{"formula": "SrCaCu2Ga2", "sg": "P-3m1", "xc": "r²SCAN", "ε′(633 nm)": -13, "imaginary part of the dielectric function at 633 nm": 7.8}
{"formula": "Tc2Ru5Ir", "sg": "Amm2", "case": "193Ir Mössbauer spectrum", "xc": "r²SCAN", "Ir Mössbauer isomer shift with respect to iridium metal [mm/s]": 1.22}